Calculated properties

At the HISS level, near-interface O vacancy in Al2O3/GaN(0001) (2.7 Å deep in a-Al2O3 on Ga-face GaN (0001), interface 1) (remark: one site in one model; a metastable level in HSE06; a nearby site is lower; a lower state of another sort isn't counted; the carrier is trapped on other atoms nearby; the same calculation in HSE06 missed its lab check) shows a transition level above valence band of GaN (+1/0) of 3.40 eV.
At the HSE level, near-interface O vacancy in HfO2/GaN(0001) (3.3 Å deep in a-HfO2 on Ga-face GaN (0001), interface 1, 4 Hf neighbours) (remark: one site in one model; a metastable level; not converged with the cell's size; this method missed its lab check) shows a transition level above valence band of GaN (+1/0) of 2.89 eV, a transition level below conduction band of GaN (+1/0) of 0.32 eV, a transition level above valence band of amorphous HfO2 (+1/0) of 3.78 eV and a transition level below conduction band of amorphous HfO2 (+1/0) of 1.78 eV.
According to r²SCAN, a near-interface V_Al in a pseudomorphic Al0.5Ga0.5N/GaN(0001) heterostructure (GaN (000-1) N-face against Al0.5Ga0.5N, interface 2, 3.5 Å into Al0.5Ga0.5N, site bonded to 4 N) (remark: one site in one model; one charge is only metastable; a broken-symmetry spin state; the same calculation in HSE06 missed its lab check) has a transition level above valence band of GaN (+1/0) of -0.12 eV.
At the HSE level, a Mg_Ga substituent at a Ga dangling-bond site with three N back-bonds near the Si3N4/polar-GaN interfaces (0.6 Å inside GaN from interface 1, Si3N4/GaN on the (0001) Ga face) (remark: one site in one model; the defect moves or rebonds away from this site; this method missed its lab check) shows a transition level above valence band of GaN (0/-2) of 3.19 eV.
According to r²SCAN, a Ga vacancy with added 3 H near the interface of pseudomorphic Al0.25Ga0.75N on GaN(0001) (4.2 Å into the Al0.25Ga0.75N from interface 1, the Ga face, (0001), of GaN against Al0.25Ga0.75N) (remark: one site in one model; the same calculation in HSE06 missed its lab check) has a transition level above valence band of GaN (+1/0) of 0.02 eV.
According to r²SCAN, the V_Ga(H)_3 defect near the interface of an Al2SiO5 overlayer on GaN(0001) (3.5 Å inside GaN from interface 1, Al2SiO5/GaN on the (0001) Ga face) (remark: one site in one model; a metastable level in HSE06; includes a wider rearrangement of the stack; an unsure charge correction; its depth differs with its charge; the same calculation in HSE06 missed its lab check) has a transition level above valence band of GaN (+5/+4) of 1.00 eV, a transition level above valence band of GaN (+4/+3) of 1.10 eV and a transition level above valence band of GaN (+3/+2) of 1.13 eV.
According to TASK, interstitial O near the interface of SiO2 on the polar faces of GaN (0.8 Å into the amorphous SiO2 from interface 1, the Ga face, (0001), of GaN against SiO2, bonded to 2 Ga + 1 Si at charge +1, bonded to 1 Ga + 1 Si at charge -2) (remark: one site in one model; a metastable level in HSE06; the defect moves or rebonds away from this site; the same calculation in HSE06 missed its lab check) has a transition level above valence band of GaN (0/-1) of 1.13 eV and a transition level above valence band of GaN (-1/-2) of 1.42 eV.